Computed values

r²SCAN gives monoclinic GaAlO3 [C2/m] a Ga RMS displacement per axis at 0 K of 0.035 Å, an Al RMS displacement per axis at 0 K of 0.043 Å and an O RMS displacement per axis at 0 K of 0.050 Å.